At the DFT (r2SCAN) level, Cr8MnZn3Se16 (R3m, rhombohedral) shows an energy above hull of 0.0 meV/atom, a cohesive energy of 3.59 eV/atom and a density of 5.43 g/cm³. At the DFT (r2SCAN) level, K2RbBN2 (I4/mmm, tetragonal) shows an electron mass (in the ab plane) of 0.40 m_e and an electron mass (along c) of 0.51 m_e. According to DFT (r2SCAN), Ru4Zr3Sc (R-3m, rhombohedral) has a states at the Fermi level of 0.26 per eV per atom. According to DFT (r2SCAN), La6Rh2O (P21/c) has an electrons per atom (filled shells, O 2p) of 4.8 and a band centre from the Fermi level (filled shells, O 2p) of -4.95 eV. According to DFT (r2SCAN), CaLa3Pt8 (R3m) has a mean Bader charge (Ca) of 1.39 e, a mean Bader charge (La) of 1.55 e and a mean Bader charge (Pt) of -0.75 e. According to DFT (r2SCAN), Y2NiGaGe5 (Amm2) has a quadrupole coupling size (Ga) of 42.8 MHz and a highest NQR line (Ga) of 22.9 MHz. At the DFT (r2SCAN) level, PdTiZr (I4mm, tetragonal) shows an electrons per atom (filled shells, Zr 4d) of 3.1, a band centre from the Fermi level (filled shells, Zr 4d) of -1.61 eV, an electrons per atom (filled shells, Ti 3d) of 2.8, a band centre from the Fermi level (filled shells, Ti 3d) of -1.49 eV, an electrons per atom (filled shells, Pd 4d) of 9.2 and a band centre from the Fermi level (filled shells, Pd 4d) of -3.86 eV. According to DFT (r2SCAN), Ga2Au2Sr (I4/mmm, tetragonal) has a plasma frequency of 5.85 eV, a rms Fermi velocity of 7.89 ×10⁵ m/s, a resistivity times mean free path of 12.0 ×10⁻¹⁶ Ω m², a lowest plasma frequency of 5.77 eV, a highest plasma frequency of 5.89 eV and a resistivity times mean free path along best axis of 11.2 ×10⁻¹⁶ Ω m². At the r2SCAN+U level, FeNiMg30O32 (P4/mmm, tetragonal) shows a mean Bader charge (Mg) of 1.74 e, a mean Bader charge (Ni) of 1.24 e, a mean Bader charge (Fe) of 1.39 e and a mean Bader charge (O) of -1.72 e. At the r2SCAN+rVV10 level, K6CoS4 (P63mc) shows a hole mass (along c) of 8.4 m_e. At the DFT (r2SCAN) level, Ir5Sr6O15 (R32, rhombohedral) shows a calculated least direct gap of 0.47 eV. According to hybrid DFT (HSE06), MnAlW2O8 (P-1) has a calculated least direct gap of 1.04 eV. According to r2SCAN+rVV10, OsBaO4I (C2/m, monoclinic) has a nearest neighbours (Os–O) of 1.74 Å, a nearest neighbours (Ba–O) of 2.67 Å and a nearest neighbours (Ba–I) of 3.52 Å. At the r2SCAN+U level, Pu2Rb2O7 (P2_1/c, monoclinic) shows a nearest neighbours (Pu–O) of 1.82 Å and a nearest neighbours (Rb–O) of 2.78 Å. At the r2SCAN+U shifted to the HSE06 gap level, In2CeNaBr6 (R3, rhombohedral) shows an onset of direct absorption at 1 per μm of 4.75 eV, a calculated onset above band gap of 0.60 eV, an onset of direct absorption at 10 per μm of 5.94 eV, a direct absorption at 589 nm of 0.00 per μm and an efficiency of an ideal solar cell 0.5 μm thick by direct absorption of 0.0 %. At the DFT (r2SCAN) level, Na3GdC3O9 (Ama2, orthorhombic) shows a gap slope with pressure of 72.0 meV/GPa, a calculated gap slope with log volume of -4.79 eV, a log moment slope with log volume of 0.01 and a hydrostatic bulk modulus of 66.6 GPa. At the r2SCAN shifted to the HSE06 gap level, RbLuBeF6 (P21/m) shows an onset of direct absorption at 1 per μm of 10.22 eV, a calculated onset above band gap of 0.42 eV, an onset of direct absorption at 10 per μm of 10.90 eV, a direct absorption at 589 nm of 0.00 per μm and an efficiency of an ideal solar cell 0.5 μm thick by direct absorption of 0.0 %. At the DFT (r2SCAN) level, SnAuCa4N2 (Amm2, orthorhombic) shows a field gradient Vzz (Sn) of 21.0 ×10²¹ V/m² and a field gradient's asymmetry (Sn) of 0.41. According to r2SCAN+rVV10, C14H6K2O18Tb2 (P-1, triclinic) has a mean Bader charge (K) of 0.90 e, a mean Bader charge (Tb) of 2.32 e, a mean Bader charge (H) of 0.46 e, a mean Bader charge (C) of 0.99 e and a mean Bader charge (O) of -1.28 e. According to DFT (r2SCAN), GaCu2NdSr2O7 (Ima2, orthorhombic) has an elastic constant (C44) of 65.0 GPa, an elastic constant (C55) of 52.0 GPa and an elastic constant (C66) of 57.1 GPa. At the DFT (r2SCAN) level, Ga6RuCa2 (P-3m1, trigonal) shows an interband ε2 (0.5 eV) of 75, an interband ε2 (0.75 eV) of 73, an interband ε2 (1 eV) of 55, an interband ε2 (1.25 eV) of 50, an interband ε2 (1.5 eV) of 39 and an interband ε2 (2 eV) of 22. According to DFT (r2SCAN), Cr2MnCo (Pmmm) has a states at the Fermi level of 0.46 per eV per atom. According to DFT (r2SCAN), RhThSi3 (I4mm, tetragonal) has a mean interband ε2 from 800 to 2500 nm of 30. According to r2SCAN+U shifted to the HSE06 gap, Mn2BaCs3F9 (P-3m1, trigonal) has a refractive index at long wavelengths of 1.55, an electronic permittivity of 2.39, a refractive index at 589 nm of 1.56, a birefringence at long wavelengths of 0.002, a birefringence at 589 nm of 0.002 and a Abbe number of 75.